Calculated properties

1. breaking of the silicon-hydrogen bond in SiH(GeH3)(OH)-H (a molecular model of SiGe) by the F⁻ ion in water, extra explicit waters: 3, etchant: 1 M, mechanism: associative: PBE0-D3(BJ)/SMD//B3LYP-D4 (remark: this method missed its lab check) ΔG(separated reactants → reactant complex) at 25 °C 11.4 kJ/mol, Gibbs free energy at 25 °C of adduct intermediate Int1 referenced to the infinitely separated reactants 34.6 kJ/mol, Gibbs free energy of the second intermediate (bond cleaved, new group on the central atom) relative to the separated reactants at 25 °C 73.8 kJ/mol, G(TS3, 2 H transfers) − ΣG(isolated reactants) at 25 °C 73.9 kJ/mol, Gibbs free energy of the product complex relative to the separated reactants at 25 °C -39.7 kJ/mol
2. H/Ge(111) at a coverage of one H on every top-layer Ge atom, etch step (*Ge)2GeF2 + HCl(g) → (*Ge)GeClF2 + *GeH (HCl breaking the Ge-Ge back bond; once the site has reacted with 1 HF), simulation box with 1.25 nm² in-plane area: r2SCAN+rVV10 d(Ge–Cl) of the new bond in the product 2.16 Å, d(Ge–H) of the new bond in the product 1.54 Å
3. transition state of the gas-phase protolysis Pt(acac)2 + CH3CH(CH3)OH → Pt(CH3CH(CH3)O)(acac) + Hacac, singlet path; Hacac: acetylacetone (enol), acac: acetylacetonate: ωB97X-D3(BJ) interatomic distance R(H-O) of the incipient bond 1.11 Å, Mayer bond order of the forming H-O bond 0.60
4. the reaction Rh(MeCp)(chd)* → Rh(cyclo[CH2CHCHCHCHCH])(MeCp)* + H* on Rh(111) precovered with 7.6 CO per nm², 1.57 nm² cell, chd: 1,3-cyclohexadiene: harmonic transition-state theory on optB88-vdW//rev-vdW-DF2 (remark: the same calculation in rev-vdW-DF2 missed its lab check on clean surfaces' barriers; the barrier may be too high, as the path starts above the reactants' lowest state; any barrier to entering the layer is left out; may be too fast, as any rise to the separated fragments isn't counted) log10 of the reactive uptake coefficient at 300 °C, excluding site blocking by the layer 0.0
5. gaseous Mn(NH2)(CO)3⁻, doublet, anion of: amidotricarbonylmanganese: ωB97X-D3(BJ) minimum Hirshfeld spin population on a single CO ligand -0.02, max Hirshfeld ρ_spin on one CO ligand 0.05
6. underdense amorphous InGaZnO4 of density 4.75 g/cm³, In atom (neighbours O at 2.10, 2.11, 2.28, 2.29 and 2.32 Å; H at 1.90 Å; nearest metal In at 3.00 Å; 1.9 Å from the defect) at an O vacancy holding one H (charge 0; as H on metal; the missing O was bonded to 2 In and 1 Zn; nearest metals In at 1.6 Å, Zn at 2.4 Å, In at 2.4 Å, Ga at 3.0 Å and In at 3.7 Å): r²SCAN (remark: a learned potential made the glass; it may ionize in a larger cell; this form is never the stable one in HSE06) l = 0 component of the spin population in the atom's PAW augmentation sphere 0.024 electrons, p-orbital spin population in the atom's PAW sphere 0.019 electrons, d component of the site-projected spin magnetisation (PAW sphere) 0.008 electrons
7. ordered Mg0.75Cd0.25Te in P-43m, iodine substitutional on tellurium, ordered structure, atoms exchanged with the bulk elements: r2SCAN+rVV10 with HSE06 band edges (remark: not checked against measurements) ΔH_f (E_F = E_VBM + E_g/2) 0.14 eV, ground-state defect charge for E_F − E_V = E_g/2 1 e
8. Pt on Ta's site in amorphous TaB2, mean over sites: PBEsol on r2SCAN geometries (remark: not checked against measurements; a learned potential made the glass) E_sub (vs. bulk Pt and bulk Ta) 1.87 eV
9. w-aluminium nitride, defect pair of a calcium substitutional on aluminum and a zinc substitutional on aluminum, charge +1, spin 3/2, about Cs symmetry, nucleus: Zn with 4 N at 1.97 to 2.07 Å, part of the defect, 3.96 Å from the atom with the most spin: r2SCAN on HSE06 geometries (remark: a state with opposed spins is lower; the ground state is unsure) eQV_zz/h (⁶⁷Zn) 32.2 MHz, atomic spin population (Voronoi partitioning) 0.053 electrons
10. hafnium diboride (HfB2) in P6/mmm, chromium hopping between interstitial positions: r²SCAN (remark: not checked against measurements) E_m in the (001) plane 1.76 eV, migration energy for three-dimensional diffusion 1.91 eV, energy cost of the true interstitial over the most stable form, where it replaces a host atom on its site 0.96 eV, migration barrier for purely interstitial diffusion, without occupying a host lattice site 0.80 eV
11. gaseous CoCl(tmeda), name: chloro(tetramethylethylenediamine)cobalt: G0W0@ωB97X-D3(BJ)//ωB97X-D3(BJ) (remark: not checked against measurements) ionization energy of occupied level 13, counted from the highest, degenerate levels grouped 9.9 eV, ionization energy of occupied level 14, counted from the highest, degenerate levels grouped 10.0 eV, ionization energy of occupied level 15, counted from the highest, degenerate levels grouped 10.0 eV, ionization energy of occupied level 16, counted from the highest, degenerate levels grouped 10.5 eV, ionization energy of occupied level 17, counted from the highest, degenerate levels grouped 11.1 eV, ionization energy of occupied level 18, counted from the highest, degenerate levels grouped 11.3 eV
12. Ni2 cluster adsorbed on clean RuO2(110), no reaction with the surface: r2SCAN+rVV10 (remark: this method missed its lab check; rests on an intact structure that is metastable against reacting with the surface; the slab's magnetism may be an artefact) heaped or upright minus flat-lying energy difference 2.29 eV
13. hydroxylated (001) face of anatase-phase TiO2 bearing 4.7 terminal OH groups per square nanometer, surface O atom (bonded to H and Ti, and to Ti of the adsorbate; 0.4 Å above the adsorbate-free surface's top heavy atom) beside the adsorbed product of the step O-H* + Ti(OMe)4 → O-Ti(OMe)3* + MeOH, adsorbed at an areal density of 0.78/nm²: HSE06 ΔSCF on r2SCAN+rVV10 geometries (remark: its lab check passed, but had no case like this; the real surface's full reconstruction is left out; the product may have lower forms) O 1s core ionization energy (relative to the vacuum level of the surface with no adsorbate, calibrated using one experimental peak) 537.81 eV, O 1s BE shift from the substrate signal 2.05 eV
14. unsupported 6-cation-layer (100) slab cleaved from ferroelectric o-Hf0.5Zr0.5O2 (Pca21), polar axis along c, Hf and Zr occupying alternate planes, 1×2 surface supercell, bare, 2 Nd dopant(s) on Hf sites + 1 O vacancy per 51 Å², dopants in the central layers of the film: LDA on r2SCAN+rVV10 geometries (remark: not checked against measurements; the doped film is only metastable; its sign can depend on which middle layer the dopants took) change in vacuum level difference upon doping (initially higher-E_vac face minus initially lower-E_vac face) -0.48 eV
15. [Ru(C2H3O2)3(H2O)3]⁰(aq), octahedral, doublet, ligand bound by 3 carboxyl O; ligand, in any protonation state: acetate: B3LYP-D4/C-PCM with no outer waters distance from the most positive H to its bonded O atom 0.972 Å, ZPE 602.9 kJ/mol, co-ordination number of the ruthenium centre 6
16. a single Mg adatom at an A step (with a square microfacet) of Hf(0001): transition-state theory on r2SCAN+rVV10 with PBEsol's prefactor (remark: this method missed its lab check on barriers; the program warned about an electronic state; the slab's magnetism may be an artefact) k_terrace per path for hopping (T = 25 °C) 5.4e+09 s⁻¹, k_terrace per path for hopping (T = 100 °C) 1.9e+10 s⁻¹, k_terrace per path for hopping (T = 250 °C) 7.8e+10 s⁻¹
17. MoO2Br2 adsorbed on Mo(321) precovered with 7.2 CO per nm², 1.11 nm² cell: rev-vdW-DF2 (remark: the layer rearranges into a higher form than its reference, and a lower one may exist; it may split as it lands) shortest bond from adsorbate Mo to surface Mo 2.60 Å, smallest bond length between Br of the adsorbate and Mo of the surface 2.65 Å, smallest bond length between O of the adsorbate and Mo of the surface 2.02 Å, longest molybdenum-bromine bond length in the adsorbate 2.60 Å, longest molybdenum-oxygen bond length in the adsorbate 2.04 Å
18. zinc-blende ZnS in F-43m, vacancy-assisted diffusion of substitutional copper on zinc sites, path: the lowest for long-range travel, charge -2: HSE06 (remark: not checked against measurements) lowest eigenvalue of the saddle-point elastic dipole tensor relative to the orientation-averaged ground state (positive for lattice expansion) -3.2 eV, intermediate principal value of the saddle-point elastic dipole tensor relative to the orientation-averaged ground state (positive = expansive) -2.8 eV, largest principal value of the saddle-point elastic dipole tensor relative to the orientationally averaged ground-state dipole tensor (positive for lattice expansion) 1.6 eV
19. non-crystalline In–Ga–Zn oxide with [In]:[Ga]:[Zn] = 2:1:3, Zn atom (bonded to 4 O; 3.72 Å from the defect) at an O vacancy holding one H (charge +1; as H on metal; the missing O was bonded to 2 In and 2 Zn; nearest metals Zn at 2.0 Å, In at 2.1 Å, In at 2.4 Å, Zn at 2.5 Å and Zn at 3.5 Å): LAK on r2SCAN geometries (remark: such values missed their lab check; a learned potential made the glass) QCC C_Q for Zn-67 19.5 MHz
20. amorphous Ga-Zn oxide (Ga:Zn = 2:1), O atom (bonded to 1 Ga and 2 Zn; 3.82 Å from the defect) at an O vacancy (charge 0; the missing O was bonded to 3 Ga; nearest metals Ga at 1.6 Å, Ga at 1.7 Å, Zn at 3.4 Å, Zn at 3.4 Å and Ga at 3.5 Å): HSE06 on r2SCAN geometries (remark: such values missed their lab check; a learned potential made the glass; includes a lasting rearrangement of the glass) C_Q(¹⁷O) 5.65 MHz
21. NiCl2* → NiCl* + Cl* on Si-terminated NiSi2(111) with 15.6 Si/nm² preadsorbed, slab area 1.15 × 10⁻¹⁴ cm² per cell: harmonic transition-state theory on optB88-vdW//rev-vdW-DF2 (remark: the same calculation in rev-vdW-DF2 missed its lab check on clean surfaces' barriers; an adsorbed state may be short-lived; it may split as it lands) 200 °C forward rate constant, log10(k/s⁻¹) 12.1, 300 °C forward rate constant, log10(k/s⁻¹) 12.1, 400 °C forward rate constant, log10(k/s⁻¹) 12.2
22. fluorine incorporated in place of oxygen in an amorphous oxide of In, Ga and Zn in the atomic ratio 1:3:2, O site, first coordination shell in the undefected structure: 2 Ga (1.84, 1.85 Å) + 1 Zn (1.99 Å): HSE06 (remark: a learned potential made the glass; not checked against measurements; one site in one model; it settled at another place or with other bonds) Fermi level, counted upwards from the conduction band minimum, at which the ion takes two electrons and parts into a neutral O vacancy and a distant ion (charge +1) 0.31 eV
23. a-In-Ga-Zn-O (In:Ga:Zn = 4:2:3) containing an O_i defect, at a site where it rests at charge 0 as a peroxide ion, with O bonded to In at 2.14 Å, In at 2.25 Å, In at 2.34 Å, and O bonded to In at 2.15 Å: HSE06 (relaxed in HSE06) (remark: a learned potential made the glass; not checked against measurements, and a related check on crystals missed; one site in one model) transition level ε(0/−1) measured down from the CBM 0.32 eV, transition level ε(0/−1) measured from the VBM 1.95 eV
24. the reaction CoH(PF3)4* → CoH(PF3)3* + PF3* on Si-terminated CoSi2(111) precovered with 4.7 I per nm², 1.49 nm² cell: harmonic transition-state theory on rev-vdW-DF2 (remark: this method missed its lab check on clean surfaces' barriers; only an estimate, as no saddle converged; may be too fast, as any rise to the separated fragments isn't counted) 200 °C forward rate constant, log10(k/s⁻¹) -6.0, 300 °C forward rate constant, log10(k/s⁻¹) -2.5, 400 °C forward rate constant, log10(k/s⁻¹) 0.0, log10 of the reactive uptake coefficient at 300 °C, excluding site blocking by the layer -16.4